Within ωB97X-D3(BJ), gaseous GeCl(OH)3⁺ (doublet, cation of: chlorotrihydroxygermane) is found to have a lowest spin population of any hydroxido ligand from Hirshfeld analysis of 0.00 and a highest Hirshfeld spin population of any OH ligand of 0.50.
Within ωB97X-D3(BJ), gaseous IrO2(OH)2 (name: dihydroxodioxoiridium) is found to have a lowest spin population of any hydroxido ligand from Hirshfeld analysis of -0.01 and a highest Hirshfeld spin population of any OH ligand of 0.00.